First-principles data

Compound  Space group  Method  Calculated band gap [eV]
trigonal Hf2TaC2N  P3m1, #156  HSE12s  0.00